First-principles data

Calculations on orthorhombic Nb3Ru3Ir2 [Pmmm] with r2SCAN meta-GGA yield an iridium electric field gradient (Vzz) of 3.59 ×10²¹ V/m², an iridium electric field gradient (EFG) asymmetry parameter of 0.71, an Ir NQCC (absolute value) of 70.9 MHz and a highest nuclear quadrupole resonance frequency of iridium of 38.3 MHz. Calculations on orthorhombic LaAuGaAl2 [Imm2] with r2SCAN meta-GGA yield a gold electric field gradient (Vzz) of -1.90 ×10²¹ V/m² and a gold electric field gradient (EFG) asymmetry parameter of 1. With r2SCAN meta-GGA, we obtain for rhombohedral Ca2MgPt3 [R-3m] a platinum electric field gradient (Vzz) of 31.9 ×10²¹ V/m² and a platinum electric field gradient (EFG) asymmetry parameter of 0.93. Calculations on tetragonal Sc2IrO6 [P4_2/mnm] with r2SCAN meta-GGA yield an iridium electric field gradient (Vzz) of -1.82 ×10²¹ V/m² and an iridium electric field gradient (EFG) asymmetry parameter of 0.11. Calculations on YIrPtSi2 [P4/nmm] with r2SCAN meta-GGA yield a platinum electric field gradient (Vzz) of 0.35 ×10²¹ V/m² and a platinum electric field gradient (EFG) asymmetry parameter of 0.00. With r2SCAN meta-GGA, we obtain for tetragonal Nb6PdPt [I4/mmm] a platinum electric field gradient (Vzz) of -15.2 ×10²¹ V/m² and a platinum electric field gradient (EFG) asymmetry parameter of 0.00. Calculations on orthorhombic Ag3Au2Zn3 [Pmmm] with r2SCAN meta-GGA yield a gold electric field gradient (Vzz) of -6.50 ×10²¹ V/m², a gold electric field gradient (EFG) asymmetry parameter of 0.84, an Au NQCC (absolute value) of 85.9 MHz and a highest nuclear quadrupole resonance frequency of gold of 47.8 MHz. Calculations on orthorhombic La3Mg2Pt2AuIn [Amm2] with r2SCAN meta-GGA yield a platinum electric field gradient (Vzz) of 31.5 ×10²¹ V/m² and a platinum electric field gradient (EFG) asymmetry parameter of 0.30. Calculations on SrAgAu2Al2 [P-3m1] with r2SCAN meta-GGA yield a gold electric field gradient (Vzz) of 5.42 ×10²¹ V/m², a gold electric field gradient (EFG) asymmetry parameter of 0.00, an Au NQCC (absolute value) of 71.7 MHz and a highest nuclear quadrupole resonance frequency of gold of 35.9 MHz. Calculations on tetragonal TaNbPdPt [P4mm] with r2SCAN meta-GGA yield a platinum electric field gradient (Vzz) of -21.8 ×10²¹ V/m² and a platinum electric field gradient (EFG) asymmetry parameter of 0.00. Calculations on monoclinic Mg2AuGa2 [C2/m] with r2SCAN meta-GGA yield a gold electric field gradient (Vzz) of -20.0 ×10²¹ V/m², a gold electric field gradient (EFG) asymmetry parameter of 0.84, an Au NQCC (absolute value) of 265 MHz and a highest nuclear quadrupole resonance frequency of gold of 147 MHz. Calculations on orthorhombic Nb4AuAl [Cmmm] with r2SCAN meta-GGA yield a gold electric field gradient (Vzz) of 27.1 ×10²¹ V/m², a gold electric field gradient (EFG) asymmetry parameter of 0.63, an Au NQCC (absolute value) of 359 MHz and a highest nuclear quadrupole resonance frequency of gold of 191 MHz. With r2SCAN meta-GGA, we obtain for Rb4IrF10 [I4/m] an iridium electric field gradient (Vzz) of 27.4 ×10²¹ V/m² and an iridium electric field gradient (EFG) asymmetry parameter of 0.00. With r2SCAN meta-GGA, we obtain for tetragonal Ba5Zn2In [I4/mcm] a zinc electric field gradient (Vzz) of 1.70 ×10²¹ V/m², a zinc electric field gradient (EFG) asymmetry parameter of 0.32, a Zn NQCC (absolute value) of 5.02 MHz, a highest nuclear quadrupole resonance frequency of zinc of 1.48 MHz, an indium electric field gradient (Vzz) of -2.95 ×10²¹ V/m² and an indium electric field gradient (EFG) asymmetry parameter of 0.19. With r2SCAN meta-GGA, we obtain for orthorhombic Pb2OsO5 [Immm] a lead electric field gradient (Vzz) of 4.13 ×10²¹ V/m², a lead electric field gradient (EFG) asymmetry parameter of 0.17, an osmium electric field gradient (Vzz) of 6.77 ×10²¹ V/m², an osmium electric field gradient (EFG) asymmetry parameter of 0.69, an Os NQCC (absolute value) of 141 MHz and a highest nuclear quadrupole resonance frequency of osmium of 75.8 MHz. With r2SCAN meta-GGA, we obtain for hexagonal SrPt2Zn3 [P6/mmm] a platinum electric field gradient (Vzz) of 17.7 ×10²¹ V/m² and a platinum electric field gradient (EFG) asymmetry parameter of 0.17.